First-principles data

Calculations on Ti$_{3}$S$_{5}$Se (space group P3m1) with DFT (LDA) (remark: doubtful: it includes the strain energy of another functional's geometry) yield a formation energy of -1.36 eV/atom.
Calculations on AgSnGaF$_{6}$ (space group P3) with DFT (LDA) yield a formation energy of -2.38 eV/atom.
With hybrid DFT (HSE06), we obtain for Hf$_{2}$W$_{7}$ (space group P$\bar{3}$m1) (remark: doubtful: it includes the strain energy of another functional's geometry) a formation energy of 0.07 eV/atom.
Calculations on Li$_{2}$InGaTe$_{4}$ (space group I$\bar{4}$2m) with DFT (PBEsol) yield a formation energy of -0.56 eV/atom.
With DFT (r2SCAN), we obtain for cadmium indium oxide (space group P$\bar{4}$2m) a formation energy of -1.40 eV/atom.
Calculations on Hf$_{5}$S$_{2}$Se$_{8}$ (space group C2/m) with r2SCAN+rVV10 yield a formation energy of -1.62 eV/atom.
Calculations on YZnSbO (space group P4/nmm) with MACE-MPA-0 (machine-learned potential) yield a formation energy of -1.72 eV/atom.
Calculations on Cr2Rh2CoNi (space group Pm) with MS2 (remark: doubtful: it includes the strain energy of another functional's geometry) yield a formation energy of 0.07 eV/atom.